formula & symmetry & theory & magnetization M [μB/atom] \\
\hline
Rb2SrCl4 & I4/mmm & r2SCAN+rVV10 & 0.00 \\
tetragonal mercury(II) bromide & I$\bar{4}$2d & r2SCAN+rVV10 & 0.00 \\
orthorhombic RbCu$_4$Se$_3$ & Cmcm & r2SCAN+rVV10 & 0.00 \\
cubic rubidium hexaiodoplatinate & Fm$\bar{3}$m & r2SCAN+rVV10 & 0.00 \\
cubic Zr$_2$ReNi & Fm$\bar{3}$m & DFT-r2SCAN & 0.00 \\
rhombohedral barium nitride hydride & R$\bar{3}$m & DFT-r2SCAN & 0.00 \\
cubic ThFe$_2$ & Fd$\bar{3}$m & DFT-r2SCAN & 1.25 \\
MgCrMoO4 & Imm2 & DFT-HSE06 & 0.00 \\